DFT results

compound  symmetry  system  functional  calculated bandgap energy [eV]  experiment
Ti2PdZn  P4/mmm  -3% isotropic strain within the (001) plane  vdW-DF  0.0  -
Ti3VO8  C2/m  -  PW91  0.0  -
CdI2  -  sheet, +1% biaxial strain in its plane  GLLB-SC  4.0  -
lutetium trichloride  P6_3/m  -  HSE03  4.9  -
1T-hafnium(IV) selenide  P-3m1  strained +4.5% in shear between [11-20] and [0001]  GW (G0W0@PBE)  0.9  HfSe2 (P-3m1): band gap 1.13 eV (n-type)
wurtzite gallium mononitride  P6_3mc  -0.5% isotropic strain within the (0001) plane  GW (G0W0@PBE)  3.2  unstrained GaN (2H, P63mc): band gap 3.44 eV (direct)
zinc-blende beryllium selenide  F-43m  uniaxial strain ∥ [111]: -3.6%, transverse dimensions constant  PBE+D3(BJ)  2.3  unstrained BeSe (adamantine, F-43m): band gap 4.3 eV (300 K)
diantimony tritelluride  -  nanosheet, uniaxial strain εyy = +2%, y in-plane and ⊥ shortest lattice vector  HSE06@PBE  1.1  -
Cu5NiSn2  Pm  -  PBE  0.0  -
GeSi2N4  R3m  +2.4% uniaxial deformation along [1-100]  HSE06@PBE  3.6  -
ZrSSe  -  nanosheet  LDA (VWN)  0.6  -
wurtzite GaAs  P63mc  -  GW (G0W0@PBE)  0.9  GaAs (F-43m): band gap 1.42 eV (300 K, bulk)